Calculated properties

crystal	symmetry	theory	remark	energy of mixing from TaCu3Zn2 and VCu3Zn2 in the P4/mmm structure [meV/atom]
TaVCu6Zn4	I4/mmm, #139	HSE06	doubtful	-9.120